Crystal & Symmetry & Case & Theory & Remark & Result & measured \\
\hline
wurtzite Si$_{0.5}$Ge$_{0.5}$ & P6$_{3}$mc, No. 186 & -4.5% uniaxial strain along [11-20] & PBE & - & softest optical mode frequency at q = 0 (negative if unstable) 70.06 1/cm & - \\
trigonal PtNi$_{3}$SeTe$_{3}$ & P3m1, No. 156 & - & SevenNet-0 (machine-learned potential) & - & softest optical mode frequency at q = 0 (negative if unstable) -32.59 1/cm & - \\
Cd4Zn2S5Te & P3m1 & at 0.5 GPa & Stillinger-Weber (force field) & - & softest optical mode frequency at q = 0 (negative if unstable) 41.19 1/cm & - \\
tetragonal CoScLiH$_{5}$ & P4/nmm, No. 129 & +3% biaxial strain in the (001) plane & PET-OMat-S (machine-learned potential) & - & softest optical mode frequency at q = 0 (negative if unstable) 75.35 1/cm & - \\
rhombohedral ordered HgS$_{0.5}$Se$_{0.5}$ & R-3m, No. 166 & - & PET-OMat-S (machine-learned potential) & - & softest optical mode frequency at q = 0 (negative if unstable) -116.7 1/cm & - \\
trigonal Al$_{3}$YB$_{2}$N$_{6}$ & P3m1, No. 156 & - & PET-MAD-S 1.6 (machine-learned potential) & doubtful: it relaxed to a cell whose proportions differ from the given one's by over 8% & softest optical mode frequency at q = 0 (negative if unstable) 20.33 1/cm & - \\
MoP & P-6m2 & - & revPBE & - & softest optical mode frequency at q = 0 (negative if unstable) 386.1 1/cm & - \\
hexagonal close-packed silver & - & +3% biaxial strain in the (0001) plane & PBEsol & - & softest optical mode frequency at q = 0 (negative if unstable) 79.98 1/cm & - \\
trigonal AlMoTiC & P-3m1, No. 164 & +3% biaxial strain in the (0001) plane & PBEsol & - & softest optical mode frequency at q = 0 (negative if unstable) 94.26 1/cm & - \\
carbon & - & ultrathin sheet, -1% uniaxial strain in its plane, at right angles to a shortest lattice vector & LDA & - & softest optical mode frequency at q = 0 (negative if unstable) 892.7 1/cm & - \\
Sr2PdTeO6 & I4/m & - & PET-OMat-S (machine-learned potential) & - & softest optical mode frequency at q = 0 (negative if unstable) -52.19 1/cm & - \\
cubic NiVSi & F-43m, No. 216 & - & PBEsol & - & softest optical mode frequency at q = 0 (negative if unstable) 282.6 1/cm & - \\
GaBP2 & R3m & +0.5% uniaxial strain along [0001] & PBEsol & - & softest optical mode frequency at q = 0 (negative if unstable) 124.3 1/cm & - \\
hexagonal TaInC$_{2}$ & P6$_{3}$mc, No. 186 & - & PBE & - & softest optical mode frequency at q = 0 (negative if unstable) 47.24 1/cm & - \\
orthorhombic Cu$_{2}$TaTi & Pmm2, No. 25 & - & EAM (force field) & doubtful: it relaxed to a cell whose proportions differ from the given one's by over 8% & softest optical mode frequency at q = 0 (negative if unstable) 14.09 1/cm & - \\
θ-TaN & P-6m2 & - & PBE & - & softest optical mode frequency at q = 0 (negative if unstable) 509.3 1/cm & - \\
cubic calcium zirconate & Pm-3m, No. 221 & - & PET-OMat-S (machine-learned potential) & - & softest optical mode frequency at q = 0 (negative if unstable) -169.7 1/cm & - \\
3C-SiC & F-43m & +0.5% biaxial strain in the (001) plane & PBEsol & - & softest optical mode frequency at q = 0 (negative if unstable) 779.8 1/cm; ε$_{∞}$ (isotropic average) 7.088; polarization-averaged long-wavelength refractive index 2.662; birefringence n$_{∥}$ − n$_{⊥}$ relative to the optic axis -0.006 & unstrained SiC (3C, F-43m): electronic permittivity 6.5; unstrained SiC (phase not stated): size of the birefringence 0.043 (visible); unstrained SiC (β, F-43m): refractive index 2.647 (at 589 nm) \\
C15 Ni$_{2}$Sc & - & - & PBEsol & - & softest optical mode frequency at q = 0 (negative if unstable) 112.8 1/cm & - \\
Ca3P4 & Fdd2 & - & PET-OMAD-S+D3(BJ) (machine-learned potential) & - & softest optical mode frequency at q = 0 (negative if unstable) 95.53 1/cm & - \\
orthorhombic Hf$_{2}$YKO$_{6}$ & Amm2, No. 38 & - & MACE-MPA-0 (machine-learned potential) & - & softest optical mode frequency at q = 0 (negative if unstable) -51.19 1/cm & - \\
hexagonal PdLi & P-6m2, No. 187 & - & PBEsol & - & softest optical mode frequency at q = 0 (negative if unstable) 191.8 1/cm & - \\
trigonal ordered Mg$_{0.25}$Cd$_{0.5}$Zn$_{0.25}$S & P3m1, No. 156 & - & PBEsol & - & softest optical mode frequency at q = 0 (negative if unstable) 33.02 1/cm; ε$_{∞}$ (isotropic average) 5.566; polarization-averaged long-wavelength refractive index 2.359 & - \\
tetragonal lithium hydroxide & P4/nmm, No. 129 & -2.4% uniaxial strain along [110] & r²SCAN+D3(BJ) & - & softest optical mode frequency at q = 0 (negative if unstable) 290.3 1/cm; ε$_{∞}$ (isotropic average) 2.250; polarization-averaged long-wavelength refractive index 1.500 & unstrained LiOH (P4/nmm): refractive index 1.464 \\
GePb3C4 & R3m & - & PET-MAD-S 1.6 (machine-learned potential) & - & softest optical mode frequency at q = 0 (negative if unstable) 26.04 1/cm & - \\
ScNbSiGe & Pmc21 & - & SevenNet-l3i5 (machine-learned potential) & - & softest optical mode frequency at q = 0 (negative if unstable) 113.3 1/cm & - \\
cubic perovskite barium zirconate & - & +2.4% uniaxial strain along [111], other dimensions held & PBEsol & - & softest optical mode frequency at q = 0 (negative if unstable) 76.55 1/cm & - \\
PtAu & P-6m2 & +2.25% biaxial strain in the (0001) plane & PBEsol & - & softest optical mode frequency at q = 0 (negative if unstable) 46.02 1/cm & - \\
orthorhombic TaTiC$_{2}$ & Pmmn, No. 59 & +2.4% uniaxial strain along [100] & MACE-MPA-0 (machine-learned potential) & - & softest optical mode frequency at q = 0 (negative if unstable) 114.0 1/cm & - \\
orthorhombic ordered W$_{0.5}$Mo$_{0.5}$ & Cmme, No. 67 & +0.8% biaxial strain in the (001) plane & SevenNet-0 (machine-learned potential) & - & softest optical mode frequency at q = 0 (negative if unstable) 59.96 1/cm & - \\
tetragonal ZrSnSi$_{2}$O$_{8}$ & I-4m2, No. 119 & - & PBEsol & - & softest optical mode frequency at q = 0 (negative if unstable) 129.1 1/cm; ε$_{∞}$ (isotropic average) 4.088; polarization-averaged long-wavelength refractive index 2.022; birefringence n$_{∥}$ − n$_{⊥}$ relative to the optic axis 0.037 & - \\
PtPd2 & I4/mmm & - & EAM (force field) & - & softest optical mode frequency at q = 0 (negative if unstable) 102.4 1/cm & - \\